First-principles data

Sr2PdAuIn4 in Amm2; DFT-r2SCAN; L*: 79; a* coordinate in CIELAB color space: -3; CIELAB b*: -1; C* value in CIELAB color space: 3
La3AsNS in P21/m; r2SCAN+rVV10; L*: 58; a* coordinate in CIELAB color space: -2; CIELAB b*: -4; C* value in CIELAB color space: 4
CrRh2Pd in P4/mmm; DFT-r2SCAN; L*: 87; a* coordinate in CIELAB color space: 1; CIELAB b*: 3; C* value in CIELAB color space: 3
L12 FePd3; DFT-r2SCAN; L*: 86; a* coordinate in CIELAB color space: 0.00; CIELAB b*: 2; C* value in CIELAB color space: 2
Cu2AsSe4 in P-42m; DFT-r2SCAN; L*: 56; a* coordinate in CIELAB color space: 8; CIELAB b*: -4; C* value in CIELAB color space: 9
CaScPt in P4/nmm; DFT-r2SCAN; L*: 78; a* coordinate in CIELAB color space: 0.00; CIELAB b*: 24; C* value in CIELAB color space: 24
V6PtSn in Pm-3; DFT-r2SCAN; L*: 83; a* coordinate in CIELAB color space: 0.00; CIELAB b*: 2; C* value in CIELAB color space: 2
CuAgAu4 in Cmmm; DFT-r2SCAN; L*: 85; a* coordinate in CIELAB color space: 5; CIELAB b*: 11; C* value in CIELAB color space: 12
Hf2IrPt in Cmcm; DFT-r2SCAN; L*: 76; a* coordinate in CIELAB color space: -1; CIELAB b*: 8; C* value in CIELAB color space: 8
Sr3Pd20Ge6 in Fm-3m; DFT-r2SCAN; L*: 75; a* coordinate in CIELAB color space: 7; CIELAB b*: 2; C* value in CIELAB color space: 7
Ti3NbC2As2 in P3m1; DFT-r2SCAN; L*: 74; a* coordinate in CIELAB color space: 0.00; CIELAB b*: 0.00; C* value in CIELAB color space: 1
V4W3Ru2 in P-3m1; DFT-r2SCAN; L*: 83; a* coordinate in CIELAB color space: -2; CIELAB b*: 0.00; C* value in CIELAB color space: 2
NbO2 in P-1; DFT-r2SCAN; L*: 58; a* coordinate in CIELAB color space: -6; CIELAB b*: 14; C* value in CIELAB color space: 15
HfZrCSb in P-3m1; DFT-r2SCAN; L*: 77; a* coordinate in CIELAB color space: 5; CIELAB b*: 8; C* value in CIELAB color space: 9
La2MgZn3Ga4 in P-4m2; DFT-r2SCAN; L*: 80; a* coordinate in CIELAB color space: 3; CIELAB b*: 0.00; C* value in CIELAB color space: 3
Co3Si in Pmmn; DFT-r2SCAN; L*: 83; a* coordinate in CIELAB color space: 0.00; CIELAB b*: 4; C* value in CIELAB color space: 4
Sr2Ta2O5N in P4/mmm; DFT-r2SCAN; L*: 29; a* coordinate in CIELAB color space: -3; CIELAB b*: -14; C* value in CIELAB color space: 14
YAgHgCd in F-43m; DFT-r2SCAN; L*: 81; a* coordinate in CIELAB color space: 8; CIELAB b*: 8; C* value in CIELAB color space: 12
MgRh7 in Fm-3m; DFT-r2SCAN; L*: 92; a* coordinate in CIELAB color space: 0.00; CIELAB b*: 5; C* value in CIELAB color space: 5
Y3Zr7Ir4 in C2/m; DFT-r2SCAN; L*: 75; a* coordinate in CIELAB color space: 2; CIELAB b*: 5; C* value in CIELAB color space: 6
Sc2NiCuGa4 in Amm2; DFT-r2SCAN; L*: 78; a* coordinate in CIELAB color space: 2; CIELAB b*: 3; C* value in CIELAB color space: 4
Y2Al2Ge in Cmcm; DFT-r2SCAN; L*: 74; a* coordinate in CIELAB color space: -2; CIELAB b*: 0.00; C* value in CIELAB color space: 2
Y2RuGa4Ge2 in I4/mmm; DFT-r2SCAN; L*: 74; a* coordinate in CIELAB color space: 1; CIELAB b*: 3; C* value in CIELAB color space: 4
PtAg5 in Cm; DFT-r2SCAN; L*: 84; a* coordinate in CIELAB color space: 1; CIELAB b*: 5; C* value in CIELAB color space: 5